At the r2SCAN+rVV10 with HSE06 band edges level, I$\bar{4}$2d CuGaSe$_{2}$(110) covered by Pm$\bar{3}$m CsCl(110) shows a VBO (CsCl − CuGaSe$_{2}$) of -3.85 eV and a CBO (CsCl − CuGaSe$_{2}$) of 1.37 eV. At the r2SCAN+rVV10 with HSE06 band edges level, Pnma SrCaSn(100) covered by F$\bar{4}$3m ZnS(110) shows a VBO (ZnS − SrCaSn) of -2.56 eV and a CBO (ZnS − SrCaSn) of 0.221 eV. According to r2SCAN+rVV10 with HSE06 band edges, I$\bar{4}$2d CuInS$_{2}$(101) covered by P3$_{1}$21 BeF$_{2}$(10$\bar{1}$0) has a VBO (BeF$_{2}$ − CuInS$_{2}$) of -5.91 eV and a CBO (BeF$_{2}$ − CuInS$_{2}$) of 3.97 eV. At the r2SCAN+rVV10 with HSE06 band edges level, R-3m LaCuO2(11-20) on I41/amd BaCu2O2(112) shows a VBO (LaCuO$_{2}$ − BaCu$_{2}$O$_{2}$) of -0.672 eV and a CBO (LaCuO$_{2}$ − BaCu$_{2}$O$_{2}$) of 0.561 eV. At the r2SCAN+rVV10 with HSE06 band edges level, P4$_{2}$/mnm MgF$_{2}$(100) covered by P6$_{3}$/mmc LiNbO$_{2}$(0001) shows a VBO (LiNbO$_{2}$ − MgF$_{2}$) of 9.05 eV and a CBO (LiNbO$_{2}$ − MgF$_{2}$) of 1.77 eV. According to r2SCAN+rVV10 with HSE06 band edges, Fm$\bar{3}$m PbSe(100) covered by P$\bar{3}$m1 CaO$_{2}$H$_{2}$(0001) has a VBO (CaO$_{2}$H$_{2}$ − PbSe) of -2.38 eV and a CBO (CaO$_{2}$H$_{2}$ − PbSe) of 3.45 eV. At the r2SCAN+rVV10 with HSE06 band edges level, F$\bar{4}$3m InP(100) covered by I4/mmm Ba$_{2}$ZnN$_{2}$(001) shows a VBO (Ba$_{2}$ZnN$_{2}$ − InP) of 0.554 eV and a CBO (Ba$_{2}$ZnN$_{2}$ − InP) of 0.356 eV. According to r2SCAN+rVV10 with HSE06 band edges, Pnma Sb2Se3(100) on I-42d AgAlSe2(101) has a VBO (Sb$_{2}$Se$_{3}$ − AgAlSe$_{2}$) of 0.0557 eV and a CBO (Sb$_{2}$Se$_{3}$ − AgAlSe$_{2}$) of -0.916 eV.